Simulation summary

| compound | space group | case | expt. | functional | remark | result |
|---|---|---|---|---|---|---|
| Al2CoLaLi | P4/mmm, #123 | - | - | DFT (LDA) | - | mean density of states in a window of roughly ±0.2 eV centred on E_F 0.523 states/eV per atom |
| AlF6NaRb2 | Fm-3m, #225 | lattice fixed to that of K2NaAlF6 | - | DFT-PBEsol | doubtful | reciprocal of the direction-averaged inverse hole effective mass 3.867 m₀ |
| HfScB4 | P6/mmm | 1 + 1 superlattice | - | HISS | - | mean density of states in a window of roughly ±0.4 eV centred on E_F 0.172 states/eV per atom |
| LiNbO3-type MgO3Ti | - | -0.5% uniaxial deformation along [0001] | unstrained MgO3Ti (geikielite, R-3): band gap = 3.7 eV | DFT-HSE06 | - | calculated direct band gap 5.249 eV |
| ScHf3O2S2 | P3m1 | on the lattice of ScHf3C2S2 | - | DFT (LDA) | - | mean density of states in a window of roughly ±0.2 eV centred on E_F 0.756 states/eV per atom |
| CuZr2 | C2/m, #12 | - | - | DFT-PBEsol | without LO-TO splitting | ω_max(Γ) 243 1/cm |
| AgF6GeTl | P312, #149 | - | - | DD-RSH-CAM | - | calculated bandgap 7.85 eV |
| Se8Sn3Te | R-3m, #166 | - | - | r2SCAN+D3(BJ) | - | volume 26.9 Å^3/atom |